{"formula": "migration of Re atoms through the bulk iridium lattice", "xc": "RPBE", "remark": "the same calculation in r2SCAN missed its lab check", "relative energy of substitutional Re, referenced to the most stable Re state there [eV]": 0.00}